Simulation summary

| crystal | symmetry | functional | electron effective mass m* [mₑ] |
|---|---|---|---|
| beryllium cadmium selenide (BeCdSe2) | Pmn2_1, #31 | mTASK | 0.24 |